Simulation summary

Fe4Ni5 in P4/mmm by r2SCAN → formation energy -0.11 eV/atom
ThSbTe in P4/nmm by optB86b-vdW → formation energy -1.06 eV/atom
zirconium disulfate in Pnma by r2SCAN → formation energy -2.04 eV/atom [observed: formation enthalpy = -2217.1 kJ/mol (298 K)]
Nb3B4 in Immm by r2SCAN → formation energy -0.84 eV/atom
tetrafluorobenzene in P21/c by r²SCAN+D4 → formation energy -0.65 eV/atom
Sc6MnBi2 in P-62m by PBEsol → formation energy -0.45 eV/atom
Mg4TiN4 in P-1 by r²SCANh → formation energy -1.19 eV/atom
Y2ReAl3 in R-3m by r2SCAN → formation energy -0.46 eV/atom
Sc2InS in P63/mmc by r²SCAN+rVV10 → formation energy -1.35 eV/atom
Bi3Te2Se2 in C2/m by r²SCAN+rVV10 → formation energy -0.27 eV/atom
GdYCo4B4 in P4/mmm by r2SCAN → formation energy -0.51 eV/atom
Mg4MnS5 in I-4 by r²SCAN+rVV10 → formation energy -1.52 eV/atom